First-principles data

ZnGa2S4 [P-42m] was studied in PBE+D3(BJ), where its E − E(I-4) equals 5.89 meV per atom.